wurtzite ZnO (stress-free) was studied in r2SCAN+rVV10 (remark: this method missed its lab check), where its optical dielectric constant normal to the c-axis equals 4.39 and its ε_∞,∥ equals 4.45.